Calculated properties

Calculations on LiTiSe2 (P-3m1) (at 4 GPa) with PBEsol+DMFT yield a calculated bandgap energy of 0.00 eV.
With PBEsol, we obtain for P3Rh4Sr (P4/mmm) ([110]–[001] shear strain: +1.2%) a calculated bandgap energy of 0.00 eV.
Calculations on Cl5LiSn2 (P1) (+1% biaxial strain parallel to (001)) with r²SCAN-L yield a calculated bandgap energy of 2.68 eV.
Calculations on Ca3MgZn3 (Imm2) with WC yield a calculated bandgap energy of 0.00 eV.